Simulation summary

compound; symmetry; case; theory; remark; E_form [eV per atom]
Cu2HfSc; Pm; -; PW91; doubtful: it includes the strain energy of another functional's geometry; -0.2
N2NbTi; I41/amd; -; MACE-MPA-0 (machine-learned potential); -; -1.4
AgCuSn; I4/mmm; -; PBEsol; -; 0.0
O6PbSrTi2; P4mm; -; PBE; -; -2.7
Zr3CN; R3c; -; PBEsol; doubtful: it includes the strain energy of another functional's geometry; -1.1
Pd3Ni3GeSi2; P-6; -; MACE-MPA-0 (machine-learned potential); -; -0.6
MoSe4Ta; P-6m2; -; r2SCAN+rVV10; doubtful: it includes the strain energy of another functional's geometry; -0.8
brownmillerite In2O5Sr2; Ima2; -; MACE-MPA-0+D3(BJ) (machine-learned potential); -; -2.3
Co2Cu; I4/mmm; -; MACE-MPA-0 (machine-learned potential); -; 0.1
GeNi4Si3; R3; -; vdW-DF-cx; doubtful: it includes the strain energy of another functional's geometry; -0.4
O6ReW; P4/mmm; -; PBE; doubtful: it includes the strain energy of another functional's geometry; -1.9
HfO6SiZn2; R3; -; PBEsol; -; -2.4
Fe3Co4Ni2Si3; P-3m1; -; PET-OMat-S (machine-learned potential); -; -0.3
AlGaIn2O4; P312; -; PBEsol; -; -1.9
Se2Zr; Fm-3m; -; rVV10; -; -1.0
B4CdOs4Pb; Cmmm; -; PBE; -; 0.3
S3SeW2; P-3m1; P-3m1 ordering, 5% unlike pairs; BLYP; doubtful: it includes the strain energy of another functional's geometry; -0.7
Ge2Pd2Ru3Si3; Cmmm; -; PBE; doubtful: it includes the strain energy of another functional's geometry; -0.3
B12EuLa; P4/mmm; -; PBE+U; -; -0.5
CN3Nb3V; Pmm2; -; PBE; -; -0.9
Al3AsP2; P3m1; -; PBE; -; -0.6
TiGeSiO6; P2; -; rSCAN; doubtful: it includes the strain energy of another functional's geometry; -2.6
Cr2O7V2; Ima2; -; PBE+U; -; -2.1
B2Mg3O6; Pnnm; -; MACE-MPA-0 (machine-learned potential); -; -2.8